Computed values

Calculations on a free-standing (011) film of 8 cation layers cut from polar orthorhombic (Pca21) ZrO2 (polar axis c, at +3% biaxial strain, with 1 × (OH⁻ added on the positive face and H⁺ added on the negative face) per 40 Å² cell) with r2SCAN+rVV10 (remark: not checked against measurements; includes the effect of the field from its faces' net charge; rough, as the bare film leaves this phase) yield an energy change from the bare film (per pair of charges put on the faces, taking up H2O, negative if favorable) of -1.067 eV.

With r2SCAN+rVV10//rev-vdW-DF2, we obtain for Ta(NH3)Br* on the N-terminated ε-TaN(10-11) surface (remark: the same calculation in rev-vdW-DF2 missed its lab check) a formation energy (against Ta(s), HBr(g), NH3(g) and H2(g)) of -2.96 eV.

With r2SCAN on r2SCAN+rVV10 geometries, we obtain for an Al atom (bonded to 3 C, and to 3 Cu of the surface) of intact adsorbed AlMe3 on bare Cu(111) (coverage 1.14 per nm²) a Bader charge of Al (ground state) of 2.19 e, a Bader charge of Al (with the core hole, counting its charge) of 1.69 e and an adsorbate's gain of Bader electrons with the core hole (which overstates the charge transfer) of 1.10.

With PBE0-D3(BJ), we obtain for the gas-phase reaction AlH2(SiH3) → AlH2 + SiH3 a Al-Si distance to the leaving ligand in the reactant of 2.456 Å, a total Wiberg-Mayer bond order to the leaving ligand of 0.97, a relaxed force constant of the bond that breaks of 131 N/m, a Bader charge on the leaving ligand in the reactant of -0.65 e and an electronic dissociation energy to unrelaxed fragments of 294 kJ/mol.

With RPBE//r2SCAN+rVV10, we obtain for the reaction Cu(py)2* + 2 Cl* → Cu vacancy + CuCl2(py)2(g) (py = pyridine) at a top Cu atom (originally bonded to 4 Cl) on CuCl2 surface with (001) orientation (simulation cell with a 1.67 nm² cross-section parallel to the surface) (remark: not checked against measurements; a lower magnetic state may exist; a state may be metastable; its electronic state is in doubt) a desorption energy of the etch product of -0.26 eV.

With HSE06//r2SCAN+rVV10, we obtain for the removal of one surface atom as GeH(g) on H-terminated Si0.5Ge0.5(100)-(2×1) surface with one H per dimer atom (simulation cell with a 1.23 nm² cross-section parallel to the surface) (remark: not checked against measurements; an upper bound; one random arrangement of the alloy) a removal energy (at the easiest site found, with any ligands taken from the surface) of 5.79 eV.

Calculations on [010](001) slip in orthorhombic nickel germanide [#62] (spacing of the two atomic layers either side of the cut: 1.00 Å, lattice constants in the order b < a < c) with DFT-r2SCAN yield a slip vector length of 3.446 Å.

With r2SCAN on HSE06 geometries, we obtain for Cu at a substitutional site in silicon (charge 0, spin 1/2, about Cs symmetry, nucleus: Si with 3 Si at 2.32 to 2.39 Å and 1 Cu at 2.33 Å, 3.67 Å from the atom with the most spin) (remark: not the lowest state that a search found; not HSE06's ground state; may be spin-contaminated; sensitive to the k-mesh) a net spin on the atom (in its Voronoi cell) of -0.077 electrons.

Calculations on a surface Ir atom (bonded to 9 Ir, and to Mo of the adsorbate; 0.1 Å above the adsorbate-free surface's top heavy atom) beside the adsorbed product of the step MoO2Cl2 → MoO2Cl* + Cl* on bare Ir(111) (coverage 0.98 per nm²) with r2SCAN ΔSCF on r2SCAN+rVV10 geometries (remark: its lab check passed, but had no case like this; the product may have lower forms) yield a core-level Ir 4f7/2 binding energy (from the Fermi level, calibrated to one measured line) of 60.60 eV, a core-level Ir 4f7/2 binding-energy shift (relative to the substrate's own line) of -0.21 eV, an initial-state part of the Ir 4f7/2 shift (relative to the substrate's own line) of -0.34 eV and a final-state (screening) part of the Ir 4f7/2 shift (relative to the substrate's own line) of 0.13 eV.

With DD-PBE0 on r2SCAN geometries, we obtain for Al interstitial in a-Y2Si2O7 (net charge +1, mean of the cells) (remark: not checked against measurements; a learned potential made the glass; a lower path may be missing; charge or spin leaves the guest in some cells; an electronic state is unsure) a barrier to migrate 10 Å from its lowest site of 4.59 eV.

Calculations on the Σ41 (910)[001] symmetric tilt grain boundary in bcc Mo with DFT-PBEsol (remark: the same calculation in r2SCAN missed its lab check; may depend on the cell's size) yield a grain boundary energy of 1.530 J/m².

Calculations on the step in which adsorbed CH3CH2C(O)CHCHCHCH and adsorbed O react to give adsorbed CH3CH2C(O)CHCHCHC and adsorbed OH on Ru(0001) with optB88-vdW//rev-vdW-DF2 (remark: not checked against measurements) yield a reaction energy (each species adsorbed separately) of 0.42 eV.

Calculations on the aqueous conversion of [VF4(H2O)2]⁻ (octahedral, triplet) to [VF4(H2O)]⁻ (trigonal bipyramidal, triplet) (H₂O(l) used to balance the equation) with LC-ωPBE-D3(BJ)/SMD//B3LYP-D4 with no outer waters (remark: not checked against measurements) yield a standard Gibbs energy change at 25 °C of 4.6 kJ/mol.

Calculations on platinum-electrode stack, Pt(111)/a-HfO2/Pt(111), with one oxygen vacancy (distance to the outermost electrode plane 2.1 Å, interface 1, neighbours: 2 Hf, 1 Pt, sheet density 9.9×10¹³ cm⁻²) with DFT-PBEsol (remark: one site in one model; includes a wider rearrangement of the stack; not checked against measurements) yield a formation energy at the electrode's Fermi level (against O2 molecules) of 2.23 eV and a scavenging energy to move this site's O into the electrode (negative if favourable) (between the electrode's inner atoms) of 3.36 eV.

With RPBE, we obtain for the Cu vacancy on Al-terminated C2/m CuAl(11-1) (outermost atoms shifted to the lowest minimum found at (1×1) periodicity, cell choice β = 125°) (remark: not checked against measurements; its lowest form is Al vacancy plus Al on Cu's site; this form of the face wouldn't be stable in equilibrium) an effective formation energy (against the bulk, stoichiometric crystal at 300 °C) of -0.08 eV.

With ωB97M-V//ωB97X-D3(BJ), we obtain for the gas-phase electron-impact dissociative ionization CF3OCHF2 + e⁻ → CHF2⁺ + CF3O + 2e⁻ (parent molecule: difluoromethyl trifluoromethyl ether) a thermochemical threshold energy at 0 K of 13.10 eV.

Calculations on gaseous MeCHO (name: acetaldehyde) with r2SCAN-D4//ωB97X-D3(BJ) yield an adiabatic ionization energy of 9.86 eV.

With DFT-r2SCAN, we obtain for an O atom (bonded to 2 Ga and 1 Zn; 3.61 Å from the defect) at an O vacancy (charge +2; the missing O was bonded to 2 Ga and 1 Zn; nearest metals Ga at 2.0 Å, Zn at 2.4 Å, Ga at 2.9 Å, Ga at 3.0 Å and Ga at 3.1 Å) in amorphous Ga-Zn oxide (Ga:Zn = 5:1) (remark: such values missed their lab check; a learned potential made the glass; includes a lasting rearrangement of the glass) a quadrupole coupling C_Q of ¹⁷O of 5.32 MHz and a field-gradient asymmetry η of 0.40.

Calculations on a single Cu adatom on Co(0001) with Si in a quarter of its top layer with r2SCAN+rVV10 (remark: this method missed its lab check on metal adatoms; the added element's arrangement is assumed) yield an adsorption energy from the free atom (negative if bound) of -3.009 eV.

Calculations on gaseous Ti(MeCp)F3 (name: trifluoro(methylcyclopentadienyl)titanium) with ωB97X-D3(BJ) yield a Hirshfeld charge on the Ti atom of 0.58 e, a Hirshfeld charge on the methylcyclopentadienyl ligand of 0.15 e and a Hirshfeld charge on each F atom of -0.25 e.

Calculations on the reaction O-H* + O-Mg(C5H5)* → (O)2Mg* + CpH (later ligand exchange; following O-H* + MgCp2 → O-Mg(C5H5)* + CpH; the grafted Mg is bonded to one O and two OH of the surface) on (0001)-oriented α-Al2O3 with a hydroxylated surface, 15.3 bridge-bonded OH per nm² (cell cross-section 1.37 nm² parallel to the surface) with RPBE//r2SCAN+rVV10 (remark: r2SCAN+rVV10 missed its lab check on barriers) yield an activation barrier of 0.93 eV, a reverse barrier (from the adsorbed products) of 0.21 eV and an overall barrier (largest rise from any state to a later one, desorption included) of 0.93 eV.

With DFT-r2SCAN, we obtain for C trapped at a vacancy of Co in CoSi [P213] (C next to 2 Co and 4 Si) (remark: not checked against measurements) a binding energy of interstitial C to the vacancy (positive if they attract, without zero-point energy) of 0.70 eV and a binding energy of interstitial C to the vacancy (positive if they attract, with zero-point energy) of 0.73 eV.

Calculations on the complex formed by interstitial H and Sc on the Si site in 4H-silicon carbide [#186] (4H polytype, charge -2, Cs symmetry, local vibrational mode: the highest of 3, mainly a stretch of Sc-H) with RPBE at r2SCAN's lattice yield a harmonic wavenumber (96-site cell, one k-point) of 1644 cm-1.

With DFT (LDA), we obtain for HfO2 + 3.12 at.% Sc + 3.12 at.% Nb (cation basis), orthorhombic Pbca, antipolar (fully relaxed Hf30ScNbO64 supercell, one special quasi-random structure) (remark: not checked against measurements) an energy relative to the polar Pca21 phase of -18.4 meV per formula unit.